formula  symmetry  functional  resistivity times mean free path along worst axis [×10⁻¹⁶ Ω m²]
Ba₂AgIn₃Sn₄  P4̄m2, No. 115  DFT (r2SCAN)  144